a Si dangling bond (backed by three Si) near the interface of HfO2 on Si(001), 0.7 Å into the Si from interface 2, the lower (001) face of Si against HfO2, total charge 0, reaction: Si• + H2 → Si-H + H by r2SCAN+rVV10 (remark: one path at one site in one model; the same calculation in HSE06 missed its lab check) -> reaction energy from separated reactants to separated products 1.20 eV
Si dangling bond with two Si and one O back bonds near the Si(001)/HfSiO<sub>4</sub> interface, 0.7 Å into the Si from interface 1, the upper (001) face of Si against HfSiO4, total charge 0, reaction: Si• + HF → Si-F + H by DFT (r2SCAN) (remark: one path at one site in one model; not checked against measurements) -> reaction energy from separated reactants to separated products -0.17 eV
SiO<sub>2</sub>/Si(001) interface (model 2), Si dangling bond (backed by three Si, a centre of the Pb family) near the interface, 1.2 Å into the Si from interface 2, total charge 0, reaction: Si• + H2 → Si-H + H by DFT (r2SCAN) (remark: one path at one site in one model; the same calculation in HSE06 missed its lab check) -> reaction energy from separated reactants to separated products 1.26 eV
an As dangling bond (backed by three Ga) near the interface of HfO2 on GaAs(110), 1.2 Å into the GaAs from interface 2, the lower (110) face of GaAs against HfO2, total charge 0, reaction: As• + HCl → As-Cl + H by DFT (r2SCAN) (remark: one path at one site in one model; not checked against measurements) -> reaction energy from separated reactants to separated products 2.09 eV